Simulation summary

[r2SCAN on HSE06 geometries] diamond cubic Si, defect pair of substitutional nitrogen and substitutional germanium, charge 0, spin 1/2, about C3v symmetry, nucleus: Si with 4 Si at 2.34 to 2.36 Å, 3.84 Å from the atom with the most spin, mean of 6 alike (remark: sensitive to the k-mesh): net spin within the atom's Voronoi cell = 0.003 electrons
[HSE] 3C-SiC in F-43m, vacancy of C next to interstitial H, 3C polytype, charge 0, spin 1/2, about C2v symmetry, nucleus: Si with 4 C at 1.89 Å, 3.01 Å from the atom with the most spin, mean of 2 alike: net spin within the atom's Voronoi cell = 0.017 electrons, Ns↑ − Ns↓ in the atom's PAW sphere = 0.003 electrons, l = 1 component of the spin population in the atom's PAW sphere = 0.005 electrons, d-orbital spin population in the atom's PAW sphere = 0.003 electrons
[HSE] α-quartz SiO2 in P3221, Ge on Si's site next to a vacancy of O, charge +1, spin 1/2, about C1 symmetry, nucleus: Si with 4 O at 1.61 to 1.62 Å, 3.11 Å from the atom with the most spin (remark: this charge is never the stable one): net spin within the atom's Voronoi cell = 0.009 electrons, Ns↑ − Ns↓ in the atom's PAW sphere = 0.003 electrons, l = 1 component of the spin population in the atom's PAW sphere = 0.005 electrons, d-orbital spin population in the atom's PAW sphere = 0.002 electrons
[PBEsol on HSE06 geometries] monoclinic HfO2 in #14, defect pair of a hydrogen interstitial defect and a fluorine interstitial defect, charge -1, spin 1/2, about C1 symmetry, nucleus: Hf with 7 O at 2.05 to 2.22 Å, 3.39 Å from the atom with the most spin (remark: this charge is never the stable one): net spin within the atom's Voronoi cell = 0.037 electrons
[r2SCAN on HSE06 geometries] β-Si3N4, defect pair of an oxygen interstitial defect and carbon replacing silicon, charge -1, spin 1/2, about C1 symmetry, nucleus: Si with 4 N at 1.71 to 1.74 Å, 1.71 Å from the atom with the most spin (remark: this charge is never the stable one): net spin within the atom's Voronoi cell = 0.010 electrons
[HSE] HfSiO4 in I41/amd, N on O's site next to a vacancy of O, charge 0, spin 1/2, about Cs symmetry, nucleus: Hf with 1 N at 2.11 Å and 7 O at 2.12 to 2.33 Å, 3.54 Å from the atom with the most spin (remark: this charge is never the stable one): net spin within the atom's Voronoi cell = 0.022 electrons, Ns↑ − Ns↓ in the atom's PAW sphere = 0.002 electrons, l = 1 component of the spin population in the atom's PAW sphere = 0.002 electrons, d-orbital spin population in the atom's PAW sphere = 0.019 electrons